DFT results

At the HSE06 at r2SCAN's lattice level, Cl on C's site in 4H-SiC (P63mc) (4H polytype, charge +3, C3v symmetry) shows an average Cl–Si bond length over 4 bonds to the defect Cl of 2.296 Å.